Relaxed structures from a DFT study of Ni substituting for Ti at the coincidence interface of C54 TiSi2(001) with Si-terminated 3C-SiC(111)

They can include metastable forms and reference structures, such as a clean host or a free molecule. Learned potentials proposed many of the starting structures, and made any amorphous part.

A periodic cell (C28NiSi70Ti20), relaxed in r2SCAN with the first 23 atoms held:
119
Lattice="7.1153 4.1324 0 -7.1577 4.1324 0 -0.29 -1.2874 25.1803" pbc="T T T"
Si -1.06 2.913 21.237
Si 0.956 5.28 21.221
Si -0.024 -0.039 21.256
Si 2.013 2.316 21.264
Si -4.133 3.515 21.3
Si 4.022 4.667 21.301
Si -2.12 5.855 21.264
C 3.356 1.147 21.791
C 0.277 1.771 21.862
C -2.76 2.281 21.937
C -5.852 2.922 21.937
C 5.426 3.492 21.93
C 2.333 4.121 21.936
C -0.731 4.649 21.858
Ti -1.344 1.059 23.666
Si -1.376 4.418 23.725
Si 1.046 -0.406 23.824
Si 0.933 2.021 23.757
Si 5.71 2.688 23.832
Si -3.173 2.805 23.844
Si 2.775 3.618 23.831
Ti 0.907 5.341 23.764
Ti 3.352 1.139 23.972
Ti 0.063 4.508 0.628
Si -2.324 3.015 0.748
Ti 4.748 4.526 0.743
Si 0.123 1.769 0.783
Ti -4.609 4.484 0.751
Si 2.482 5.977 0.762
Si 0.006 7.25 0.806
Si 2.39 3.089 0.898
Si -2.271 5.937 0.899
Ti 0.077 0.381 2.933
Si 2.467 1.748 2.934
Si -2.252 1.761 2.929
Si -4.749 3.126 2.927
Si 0.015 3.129 2.872
Si 4.793 3.151 2.936
Ti -2.323 4.48 2.917
Ti 2.422 4.546 2.935
Si 0.084 5.894 2.882
Si -1.144 1.066 5.046
Ti 1.247 2.466 5.04
Si -1.082 3.879 5.04
Ti -1.141 6.588 5.049
Ti -3.497 2.475 5.054
Si -5.847 3.84 5.069
Si 3.647 3.857 5.061
Si -3.548 5.202 5.061
Si 1.196 5.214 5.075
Si 1.232 1.047 7.164
Ti -1.148 2.478 7.152
Ti 3.62 2.479 7.208
Si -3.49 3.883 7.207
Si 1.26 3.869 7.171
Si 6.032 3.868 7.165
Si -1.234 5.193 7.202
Si 3.566 5.215 7.168
Ti 1.204 6.598 7.271
Si 0.137 1.907 9.198
Si -2.367 3.083 9.332
Ti 0.054 4.523 9.329
Ti 4.802 4.546 9.261
Si -2.298 6.027 9.35
Si 2.359 3.129 9.376
Ti -4.735 4.519 9.394
Si 2.489 5.874 9.376
Si -0.103 7.241 9.432
Ni -2.282 4.594 11.108
Si 0.459 0.566 11.168
Si -2.462 1.551 11.431
Si 3.096 1.981 11.38
Si -0.168 3.101 11.447
Si -4.275 3.126 11.503
Ti 2.345 4.426 11.642
Si 0.087 5.685 11.559
Ti 5.426 3.275 11.768
Si 0.029 -0.077 13.705
Si 2.052 2.273 13.651
Si -0.99 2.884 13.717
Si 4.095 4.7 13.701
Si -2.094 5.724 13.678
Si -4.137 3.459 13.784
Si 0.927 5.294 13.777
C 2.353 4.086 14.249
C 0.352 1.688 14.329
C 5.414 3.437 14.259
C -2.712 2.317 14.362
C -5.821 2.888 14.419
C -0.725 4.634 14.404
C -3.784 5.229 14.374
Si 0.332 1.7 16.23
Si -2.735 2.305 16.247
Si 5.407 3.465 16.194
Si 2.345 4.078 16.2
Si -5.817 2.895 16.279
Si -0.733 4.655 16.267
Si -3.784 5.25 16.251
C -1.377 1.106 16.833
C 3.705 2.902 16.828
C 0.65 3.482 16.839
C 1.682 0.532 16.883
C -4.44 1.703 16.852
C -2.427 4.072 16.881
C -0.401 6.434 16.864
Si -1.388 1.118 18.738
Si 3.701 2.904 18.742
Si 0.638 3.482 18.736
Si -0.408 6.451 18.748
Si 1.68 0.542 18.769
Si -4.439 1.711 18.752
Si -2.436 4.08 18.764
C -1.074 2.892 19.347
C -0.023 -0.045 19.369
C 1.996 2.329 19.361
C -4.127 3.469 19.388
C 4.036 4.663 19.388
C 0.966 5.263 19.355
C -2.091 5.862 19.363

A periodic cell (C28NiSi70Ti20), relaxed in r2SCAN with the first 23 atoms held:
119
Lattice="7.1153 4.1324 0 -7.1577 4.1324 0 -0.29 -1.2874 25.1803" pbc="T T T"
Si -1.06 2.913 21.237
Si 0.956 5.28 21.221
Si -0.024 -0.039 21.256
Si 2.013 2.316 21.264
Si -4.133 3.515 21.3
Si 4.022 4.667 21.301
Si -2.12 5.855 21.264
C 3.356 1.147 21.791
C 0.277 1.771 21.862
C -2.76 2.281 21.937
C -5.852 2.922 21.937
C 5.426 3.492 21.93
C 2.333 4.121 21.936
C -0.731 4.649 21.858
Ti -1.344 1.059 23.666
Si -1.376 4.418 23.725
Si 1.046 -0.406 23.824
Si 0.933 2.021 23.757
Si 5.71 2.688 23.832
Si -3.173 2.805 23.844
Si 2.775 3.618 23.831
Ti 0.907 5.341 23.764
Ti 3.352 1.139 23.972
Ti 0.019 4.422 0.624
Si -2.362 2.941 0.737
Ti -4.645 4.404 0.748
Ti 4.712 4.446 0.743
Si 0.092 1.685 0.783
Si 2.442 5.899 0.767
Si -0.026 7.164 0.801
Si 2.36 3.005 0.893
Si -2.303 5.854 0.9
Ti 0.048 0.269 2.93
Si 2.436 1.639 2.93
Si -2.284 1.652 2.928
Si -4.78 3.017 2.924
Si -0.011 3.016 2.865
Si 4.766 3.042 2.931
Ti -2.352 4.371 2.918
Ti 2.399 4.433 2.929
Si 0.056 5.78 2.879
Si -1.216 0.868 5.038
Ti 1.181 2.268 5.04
Si -1.148 3.668 5.036
Si 1.134 5.009 5.05
Ti -1.203 6.401 5.04
Ti -3.56 2.268 5.053
Si -5.909 3.65 5.056
Si 3.587 3.659 5.054
Si -3.606 5.014 5.053
Si 1.157 0.818 7.179
Ti -1.181 2.243 7.154
Ti 3.55 2.26 7.193
Si -3.569 3.641 7.198
Si 1.2 3.652 7.163
Si 5.975 3.652 7.186
Si -1.229 4.984 7.152
Si 3.527 4.975 7.172
Ti 1.162 6.374 7.215
Si -2.426 5.545 9.234
Si 0.091 1.598 9.26
Si -2.442 2.798 9.251
Ti -0.056 4.24 9.329
Ti 4.713 4.195 9.336
Si 2.384 5.58 9.318
Si -0.129 6.989 9.307
Si 2.242 2.895 9.357
Ti -4.786 4.286 9.403
Ni -1.55 6.522 11.153
Si -0.24 0.265 11.293
Si 3.299 2.005 11.307
Si -2.558 1.445 11.433
Ti -2.408 4.075 11.388
Si -4.575 2.781 11.454
Si -0.029 2.918 11.48
Si 0.246 5.454 11.526
Ti 2.325 4.268 11.673
Si 2.049 2.384 13.65
Si -2.053 5.925 13.625
Si -0.004 0.058 13.713
Si -1.018 3.036 13.739
Si -4.079 3.567 13.734
Si 4.122 4.808 13.71
Si 0.938 5.378 13.805
C 0.345 1.811 14.334
C 5.422 3.566 14.315
C 2.368 4.187 14.251
C -3.766 5.356 14.341
C -2.714 2.414 14.394
C -5.806 3.008 14.358
C -0.718 4.773 14.422
Si 0.33 1.785 16.234
Si 5.41 3.555 16.219
Si 2.35 4.149 16.202
Si -3.776 5.335 16.234
Si -2.733 2.384 16.264
Si -5.808 2.98 16.253
Si -0.728 4.749 16.278
C -4.444 1.776 16.847
C 3.708 2.974 16.839
C 0.652 3.558 16.844
C 1.689 0.607 16.869
C -1.373 1.188 16.854
C -2.425 4.152 16.883
C -0.388 6.518 16.872
Si -1.386 1.167 18.746
Si -4.44 1.755 18.75
Si 3.702 2.946 18.745
Si 0.639 3.527 18.738
Si 1.683 0.585 18.762
Si -2.434 4.128 18.764
Si -0.4 6.498 18.751
C -0.019 -0.005 19.373
C 1.996 2.365 19.363
C -1.074 2.934 19.352
C -4.126 3.507 19.386
C 4.036 4.702 19.39
C 0.969 5.3 19.359
C -2.086 5.902 19.366

A periodic cell (C28NiSi70Ti20), relaxed in r2SCAN with the first 23 atoms held:
119
Lattice="7.1153 4.1324 0 -7.1577 4.1324 0 -0.29 -1.2874 25.1803" pbc="T T T"
Si -1.06 2.913 21.237
Si 0.956 5.28 21.221
Si -0.024 -0.039 21.256
Si 2.013 2.316 21.264
Si -4.133 3.515 21.3
Si 4.022 4.667 21.301
Si -2.12 5.855 21.264
C 3.356 1.147 21.791
C 0.277 1.771 21.862
C -2.76 2.281 21.937
C -5.852 2.922 21.937
C 5.426 3.492 21.93
C 2.333 4.121 21.936
C -0.731 4.649 21.858
Ti -1.344 1.059 23.666
Si -1.376 4.418 23.725
Si 1.046 -0.406 23.824
Si 0.933 2.021 23.757
Si 5.71 2.688 23.832
Si -3.173 2.805 23.844
Si 2.775 3.618 23.831
Ti 0.907 5.341 23.764
Ti 3.352 1.139 23.972
Ti 0.054 4.494 0.626
Si -2.335 3.003 0.747
Ti 4.74 4.514 0.741
Si 0.116 1.755 0.787
Ti -4.618 4.471 0.753
Si 2.476 5.964 0.763
Si -0.005 7.236 0.806
Si 2.385 3.078 0.899
Si -2.278 5.924 0.9
Ti 0.064 0.361 2.937
Si 2.445 1.731 2.935
Si -2.266 1.751 2.923
Si -4.765 3.103 2.93
Si 0.004 3.113 2.874
Si 4.783 3.134 2.931
Ti -2.334 4.465 2.92
Ti 2.406 4.532 2.939
Si 0.077 5.88 2.885
Si -1.172 1.031 5.042
Si -1.098 3.858 5.036
Si -3.561 5.178 5.047
Ti -3.507 2.442 5.062
Ti 1.232 2.441 5.052
Si -5.87 3.795 5.069
Si 3.634 3.829 5.056
Si 1.172 5.189 5.091
Ti -1.17 6.565 5.053
Ti -1.12 2.448 7.131
Si 1.19 1.001 7.157
Ti 3.581 2.445 7.191
Si -3.551 3.835 7.181
Si 1.273 3.839 7.195
Si 6.022 3.866 7.181
Si -1.231 5.206 7.21
Si 3.526 5.161 7.167
Ti 1.161 6.573 7.307
Ni 4.766 4.592 9.038
Si 0.187 1.857 9.192
Si -2.351 3.11 9.184
Ti 0.013 4.471 9.338
Si 2.332 3.055 9.381
Ti -4.756 4.476 9.412
Si 2.419 5.764 9.359
Si -2.387 5.926 9.364
Si -0.171 7.314 9.455
Si -2.471 1.55 11.159
Si 0.527 0.51 11.294
Ti -2.297 4.301 11.346
Si 3.048 1.944 11.419
Si 0.001 3.022 11.438
Si -4.479 2.922 11.48
Ti 5.411 3.248 11.645
Ti 2.338 4.388 11.645
Si 0.15 5.675 11.56
Si 0.067 -0.055 13.683
Si 2.059 2.282 13.669
Si -1.003 2.942 13.707
Si 4.081 4.71 13.655
Si -2.091 5.737 13.704
Si -4.1 3.475 13.751
Si 0.938 5.3 13.796
C 5.434 3.462 14.207
C 0.344 1.719 14.319
C -2.703 2.312 14.338
C 2.361 4.091 14.26
C -5.795 2.905 14.409
C -0.704 4.661 14.44
C -3.783 5.245 14.403
Si 0.333 1.716 16.226
Si -2.731 2.305 16.232
Si 5.417 3.48 16.18
Si 2.353 4.084 16.202
Si -5.805 2.908 16.272
Si -0.721 4.667 16.287
Si -3.781 5.256 16.266
C -1.373 1.114 16.825
C -4.434 1.711 16.849
C 3.718 2.912 16.826
C 0.659 3.489 16.849
C 1.682 0.542 16.885
C -2.422 4.073 16.882
C -0.394 6.45 16.862
Si -1.387 1.123 18.736
Si -4.435 1.717 18.75
Si 3.708 2.91 18.742
Si 0.643 3.486 18.74
Si -0.405 6.46 18.748
Si 1.68 0.548 18.769
Si -2.433 4.081 18.763
C -1.071 2.895 19.348
C -0.022 -0.039 19.371
C 2.001 2.333 19.362
C -4.126 3.473 19.388
C 4.039 4.668 19.388
C 0.969 5.268 19.354
C -2.087 5.864 19.362

A periodic cell (C28NiSi70Ti20), relaxed in r2SCAN with the first 23 atoms held:
119
Lattice="7.1153 4.1324 0 -7.1577 4.1324 0 -0.29 -1.2874 25.1803" pbc="T T T"
Si -1.06 2.913 21.237
Si 0.956 5.28 21.221
Si -0.024 -0.039 21.256
Si 2.013 2.316 21.264
Si -4.133 3.515 21.3
Si 4.022 4.667 21.301
Si -2.12 5.855 21.264
C 3.356 1.147 21.791
C 0.277 1.771 21.862
C -2.76 2.281 21.937
C -5.852 2.922 21.937
C 5.426 3.492 21.93
C 2.333 4.121 21.936
C -0.731 4.649 21.858
Ti -1.344 1.059 23.666
Si -1.376 4.418 23.725
Si 1.046 -0.406 23.824
Si 0.933 2.021 23.757
Si 5.71 2.688 23.832
Si -3.173 2.805 23.844
Si 2.775 3.618 23.831
Ti 0.907 5.341 23.764
Ti 3.352 1.139 23.972
Ti 0.072 4.519 0.614
Si -2.313 3.025 0.737
Ti -4.599 4.491 0.733
Ti 4.752 4.533 0.729
Si 2.487 5.987 0.746
Si 0.125 1.779 0.766
Si 0.014 7.258 0.791
Si 2.399 3.094 0.884
Si -2.263 5.941 0.884
Si 0.03 3.142 2.848
Ti 0.09 0.393 2.903
Si -2.242 1.766 2.901
Si 2.48 1.755 2.907
Si -4.737 3.135 2.899
Si 4.815 3.163 2.908
Ti -2.311 4.489 2.898
Ti 2.435 4.555 2.9
Si 0.096 5.903 2.856
Si -1.121 1.085 5.008
Ti -3.478 2.498 5.013
Ti 1.267 2.482 5.005
Si -5.827 3.866 5.02
Si -1.065 3.901 5.012
Si 3.66 3.861 5.009
Si -3.525 5.223 5.03
Si 1.226 5.226 5.028
Ti -1.118 6.606 5.014
Si 1.26 1.064 7.131
Ti -1.12 2.497 7.105
Si 1.28 3.888 7.129
Si 6.067 3.892 7.126
Si 3.607 5.218 7.083
Ti 3.663 2.496 7.159
Si -3.49 3.897 7.176
Si -1.202 5.226 7.164
Ti 1.2 6.626 7.178
Si 0.166 1.908 9.138
Ti 4.818 4.551 9.182
Si 2.549 5.993 9.174
Si -2.303 3.115 9.251
Si 2.368 3.115 9.253
Ti 0.066 4.538 9.286
Ti -4.703 4.571 9.411
Si -2.32 5.983 9.381
Si -0.119 7.235 9.38
Ni 2.565 4.608 10.925
Si 0.449 0.582 11.145
Si -2.515 1.622 11.359
Si 2.937 2.196 11.446
Si -0.028 3.098 11.387
Ti -2.293 4.418 11.4
Si -4.521 3.009 11.458
Si 0.431 5.637 11.587
Ti 5.418 3.285 11.73
Si 0.031 -0.074 13.718
Si 2.065 2.283 13.701
Si -1.031 2.93 13.729
Si 4.043 4.693 13.683
Si -2.08 5.728 13.742
Si -4.136 3.463 13.785
Si 0.938 5.245 13.82
C 5.404 3.453 14.25
C 0.328 1.703 14.319
C 2.353 4.071 14.329
C -2.737 2.306 14.369
C -5.819 2.882 14.423
C -3.789 5.223 14.418
C -0.712 4.639 14.477
Si 0.318 1.704 16.234
Si 5.398 3.469 16.204
Si 2.344 4.066 16.234
Si -2.75 2.298 16.259
Si -5.818 2.892 16.288
Si -0.73 4.65 16.312
Si -3.786 5.239 16.281
C -1.387 1.105 16.84
C 1.671 0.53 16.892
C -4.448 1.7 16.875
C 3.709 2.892 16.855
C 0.646 3.471 16.873
C -2.432 4.061 16.906
C -0.406 6.439 16.878
Si -1.393 1.117 18.744
Si 1.673 0.541 18.775
Si -4.442 1.71 18.761
Si 3.704 2.898 18.754
Si 0.635 3.475 18.752
Si -2.44 4.074 18.778
Si -0.411 6.452 18.757
C -0.027 -0.045 19.377
C 1.996 2.325 19.372
C -1.078 2.887 19.359
C -4.133 3.468 19.398
C 4.034 4.661 19.396
C 0.963 5.26 19.363
C -2.09 5.857 19.374

A periodic cell (C28NiSi70Ti20), relaxed in r2SCAN with the first 23 atoms held:
119
Lattice="7.1153 4.1324 0 -7.1577 4.1324 0 -0.29 -1.2874 25.1803" pbc="T T T"
Si -1.06 2.913 21.237
Si 0.956 5.28 21.221
Si -0.024 -0.039 21.256
Si 2.013 2.316 21.264
Si -4.133 3.515 21.3
Si 4.022 4.667 21.301
Si -2.12 5.855 21.264
C 3.356 1.147 21.791
C 0.277 1.771 21.862
C -2.76 2.281 21.937
C -5.852 2.922 21.937
C 5.426 3.492 21.93
C 2.333 4.121 21.936
C -0.731 4.649 21.858
Ti -1.344 1.059 23.666
Si -1.376 4.418 23.725
Si 1.046 -0.406 23.824
Si 0.933 2.021 23.757
Si 5.71 2.688 23.832
Si -3.173 2.805 23.844
Si 2.775 3.618 23.831
Ti 0.907 5.341 23.764
Ti 3.352 1.139 23.972
Ti 0.043 4.482 0.622
Si -2.341 2.993 0.742
Ti 4.729 4.503 0.74
Si 0.104 1.747 0.784
Ti -4.625 4.461 0.753
Si 2.461 5.952 0.764
Si -0.011 7.223 0.801
Si 2.374 3.067 0.897
Si -2.285 5.914 0.898
Ti 0.049 0.346 2.925
Si -2.29 1.731 2.922
Si 2.432 1.721 2.936
Si -4.777 3.095 2.929
Si -0.017 3.099 2.863
Si 4.76 3.122 2.932
Ti -2.357 4.454 2.914
Ti 2.391 4.514 2.938
Si 0.059 5.863 2.876
Si -1.19 0.996 5.015
Ti 1.193 2.415 5.04
Si -1.127 3.839 5.031
Ti -1.175 6.536 5.037
Ti -3.542 2.424 5.06
Si -5.891 3.788 5.065
Si 3.605 3.798 5.07
Si -3.588 5.165 5.066
Si 1.144 5.153 5.085
Ti -1.217 2.396 7.081
Si 1.203 1.004 7.159
Ti 3.587 2.431 7.25
Si -3.539 3.837 7.197
Si 1.228 3.81 7.199
Si 5.979 3.798 7.151
Si -1.28 5.138 7.204
Si 3.472 5.156 7.168
Ti 1.149 6.552 7.278
Ni -0.144 4.196 9.008
Si 0.04 1.742 9.146
Si -2.419 3.027 9.23
Ti 4.728 4.502 9.226
Si 2.343 3.071 9.428
Ti -4.737 4.498 9.415
Si 2.385 5.846 9.413
Si -2.332 5.963 9.412
Si -0.108 7.418 9.476
Si 0.199 3.163 11.22
Si 0.631 0.584 11.319
Si 0.209 5.586 11.286
Si -2.34 1.683 11.394
Si 3.124 1.936 11.436
Ti -2.08 4.352 11.352
Si -4.33 3.035 11.536
Ti 5.495 3.273 11.711
Ti 2.487 4.454 11.675
Si 0.082 -0.059 13.707
Si 2.082 2.286 13.665
Si -1.05 2.936 13.67
Si 4.123 4.734 13.719
Si 0.978 5.332 13.729
Si -2.077 5.755 13.714
Si -4.096 3.482 13.8
C 5.45 3.47 14.245
C 2.38 4.104 14.244
C 0.345 1.741 14.281
C -2.707 2.328 14.411
C -5.786 2.911 14.432
C -0.672 4.671 14.385
C -3.767 5.256 14.415
Si 0.335 1.73 16.21
Si 5.426 3.487 16.196
Si 2.361 4.098 16.196
Si -2.726 2.318 16.269
Si -5.799 2.909 16.284
Si -0.703 4.673 16.257
Si -3.771 5.269 16.273
C -1.361 1.122 16.837
C 3.723 2.924 16.833
C 0.667 3.497 16.838
C 1.686 0.553 16.88
C -4.431 1.716 16.867
C -2.406 4.09 16.884
C -0.388 6.451 16.865
Si -1.378 1.127 18.74
Si 3.711 2.917 18.745
Si 0.646 3.491 18.734
Si -0.401 6.46 18.749
Si 1.683 0.554 18.766
Si -4.433 1.72 18.757
Si -2.424 4.091 18.764
C -1.066 2.9 19.35
C -0.017 -0.038 19.373
C 2.003 2.339 19.362
C -4.121 3.479 19.386
C 4.045 4.673 19.393
C 0.972 5.27 19.358
C -2.084 5.871 19.367

A periodic cell (C28NiSi70Ti20), relaxed in r2SCAN with the first 23 atoms held:
119
Lattice="7.1153 4.1324 0 -7.1577 4.1324 0 -0.29 -1.2874 25.1803" pbc="T T T"
Si -1.06 2.913 21.237
Si 0.956 5.28 21.221
Si -0.024 -0.039 21.256
Si 2.013 2.316 21.264
Si -4.133 3.515 21.3
Si 4.022 4.667 21.301
Si -2.12 5.855 21.264
C 3.356 1.147 21.791
C 0.277 1.771 21.862
C -2.76 2.281 21.937
C -5.852 2.922 21.937
C 5.426 3.492 21.93
C 2.333 4.121 21.936
C -0.731 4.649 21.858
Ti -1.344 1.059 23.666
Si -1.376 4.418 23.725
Si 1.046 -0.406 23.824
Si 0.933 2.021 23.757
Si 5.71 2.688 23.832
Si -3.173 2.805 23.844
Si 2.775 3.618 23.831
Ti 0.907 5.341 23.764
Ti 3.352 1.139 23.972
Ti 0.063 4.483 0.626
Si -2.324 2.993 0.745
Ti -4.606 4.456 0.745
Ti 4.75 4.5 0.745
Si 0.127 1.743 0.781
Si 2.486 5.955 0.761
Si 0.008 7.222 0.805
Si 2.396 3.061 0.898
Si -2.268 5.907 0.897
Ti 0.115 0.342 2.931
Si -2.214 1.727 2.924
Si 2.503 1.71 2.927
Si -4.716 3.083 2.924
Si 0.05 3.088 2.871
Si 4.836 3.113 2.933
Ti -2.284 4.441 2.918
Ti 2.458 4.509 2.933
Si 0.121 5.857 2.881
Si -1.106 0.996 5.042
Ti 1.29 2.396 5.044
Si -1.041 3.812 5.042
Si 3.683 3.791 5.045
Ti -3.469 2.406 5.055
Si -5.804 3.777 5.066
Si -3.516 5.132 5.055
Si 1.229 5.148 5.076
Ti -1.107 6.519 5.056
Si 1.3 0.951 7.176
Ti -1.074 2.387 7.154
Ti 3.71 2.412 7.185
Si -3.404 3.804 7.183
Si 1.331 3.784 7.163
Si 6.128 3.802 7.173
Si -1.161 5.121 7.206
Si 3.64 5.155 7.16
Ti 1.259 6.524 7.278
Ni -4.488 4.558 9.097
Si 0.186 1.777 9.204
Ti 4.818 4.428 9.246
Si -2.22 3.013 9.255
Si 2.426 3.032 9.337
Ti 0.133 4.409 9.321
Si 2.5 5.686 9.385
Si -2.301 5.868 9.402
Si -0.184 7.07 9.434
Si 0.36 0.469 11.248
Si -2.658 1.663 11.303
Si -4.628 3.403 11.345
Si 3.116 1.934 11.439
Ti -2.282 4.286 11.415
Si 0.031 3.028 11.453
Si 0.038 5.621 11.517
Ti 2.318 4.293 11.635
Ti 5.35 3.28 11.778
Si -0.018 -0.026 13.703
Si 2.009 2.339 13.676
Si -1.067 2.985 13.695
Si -4.137 3.535 13.737
Si 4.031 4.753 13.69
Si -2.136 5.76 13.734
Si 0.896 5.335 13.772
C 0.293 1.753 14.305
C 5.368 3.49 14.251
C 2.311 4.138 14.273
C -2.761 2.357 14.358
C -5.834 2.945 14.374
C -0.735 4.697 14.448
C -3.837 5.288 14.41
Si 0.298 1.742 16.22
Si -2.767 2.338 16.245
Si 5.377 3.506 16.194
Si 2.319 4.113 16.211
Si -5.832 2.935 16.258
Si -0.745 4.695 16.292
Si -3.817 5.287 16.27
C -1.404 1.142 16.83
C 3.684 2.937 16.838
C 1.65 0.566 16.881
C -4.467 1.738 16.853
C 0.63 3.51 16.852
C -2.45 4.104 16.885
C -0.418 6.478 16.861
Si -1.403 1.139 18.737
Si 3.69 2.925 18.747
Si 0.626 3.498 18.742
Si -0.418 6.476 18.747
Si 1.662 0.561 18.767
Si -4.454 1.733 18.752
Si -2.449 4.099 18.765
C -0.037 -0.026 19.372
C 1.986 2.344 19.364
C -1.086 2.908 19.35
C -4.141 3.487 19.388
C 4.024 4.682 19.389
C 0.955 5.28 19.356
C -2.099 5.879 19.363

A slab (C28NiSi70Ti20, net moment 1 μB), relaxed in r2SCAN with the first 23 atoms held:
119
Lattice="7.1153 4.1324 0 -7.1577 4.1324 0 0 0 36.32" pbc="T T F"
Si 2.013 2.316 14.02
Si -1.06 2.913 13.993
Si 0.956 5.28 13.977
Si -2.12 5.855 14.02
Si -0.066 8.226 14.012
Si -4.133 3.515 14.056
Si 4.022 4.667 14.057
C -3.802 5.279 14.547
C 0.277 1.771 14.618
C -0.731 4.649 14.614
C -2.76 2.281 14.693
C 5.426 3.492 14.686
C 2.333 4.121 14.692
C 1.263 7.054 14.693
Ti -1.344 1.059 16.422
Si 0.933 2.021 16.514
Si -1.376 4.418 16.481
Ti 0.907 5.341 16.52
Si -3.173 2.805 16.6
Si 2.775 3.618 16.587
Si -6.112 3.726 16.58
Si -1.448 6.82 16.588
Ti -3.806 5.271 16.728
Si 2.006 2.318 6.502
Si -1.057 2.916 6.504
Si -4.112 3.499 6.499
Si 4.035 4.677 6.501
Si 0.969 5.273 6.504
Si -2.089 5.854 6.5
Si -0.063 8.226 6.503
C 0.304 1.733 7.103
C -2.753 2.316 7.102
C 5.397 3.494 7.097
C 2.332 4.092 7.099
C -0.728 4.682 7.11
C -3.79 5.271 7.101
C 1.302 7.045 7.101
Si 0.304 1.729 9
Si -2.756 2.318 8.999
Si 5.394 3.498 8.995
Si 2.331 4.09 8.997
Si -0.733 4.682 9.002
Si -3.791 5.273 8.999
Si 1.302 7.043 8.999
C -1.395 1.134 9.616
C 3.695 2.912 9.617
C 0.629 3.502 9.614
C -2.432 4.091 9.619
C -5.487 4.681 9.621
C 2.664 5.857 9.62
C -0.396 6.454 9.614
Si -1.398 1.134 11.506
Si 3.695 2.909 11.511
Si 0.625 3.494 11.5
Si -2.439 4.093 11.512
Si -5.484 4.683 11.516
Si 2.671 5.859 11.511
Si -0.405 6.46 11.501
C 1.986 2.335 12.121
C -1.083 2.904 12.113
C -4.131 3.482 12.143
C 0.964 5.272 12.117
C -2.089 5.869 12.121
C -0.07 8.229 12.126
C 4.029 4.672 12.152
Ti -0.229 3.204 18.562
Si -0.165 0.465 18.714
Si -2.611 1.709 18.678
Ti -4.898 3.179 18.687
Ti 4.456 3.222 18.678
Si 2.188 4.676 18.695
Si -0.285 5.942 18.738
Si 2.103 1.78 18.831
Si -2.562 4.639 18.832
Si -0.255 1.811 20.802
Ti -2.593 3.166 20.838
Si -0.191 4.586 20.813
Ti 2.153 3.236 20.859
Si -4.972 4.567 20.864
Si 4.589 4.587 20.86
Si 2.1 5.944 20.863
Si -2.634 5.973 20.868
Ti -0.239 7.333 20.859
Ti 0.971 1.14 22.974
Si -1.358 2.548 22.959
Si 3.375 2.535 22.983
Si -3.809 3.876 22.962
Si 0.919 3.879 22.988
Si 5.689 3.855 22.972
Ti -1.416 5.267 22.981
Ti 3.344 5.263 22.993
Si 0.992 6.656 22.983
Ti -1.38 1.12 25.057
Si -3.776 2.552 25.1
Si 1.004 2.554 25.112
Si -6.197 3.848 25.091
Si -1.442 3.858 25.11
Ti -3.809 5.267 25.09
Ti 0.962 5.276 25.141
Si 3.323 3.866 25.152
Si -1.395 6.662 25.165
Si -2.575 1.809 27.096
Si -0.102 0.601 27.181
Si 2.104 1.766 27.245
Si -2.57 4.651 27.189
Ti -4.967 3.173 27.303
Ti -0.238 3.184 27.337
Si 2.095 4.492 27.268
Si -0.29 5.829 27.276
Ti 4.493 3.167 27.361
Ni -2.557 3.155 28.902
Si 0.014 7.404 29.044
Si 3.259 5.434 29.12
Si -4.127 4.832 29.25
Si -0.946 1.486 29.419
Ti 2.276 3.114 29.409
Ti -1.678 5.578 29.443
Si -0.254 3.575 30.042
Si 4.816 3.778 30.068
